crystal; space group; method; average volume per atom [Å³/atom]
SnTi₃; Pm3̄m; HISS; 17.8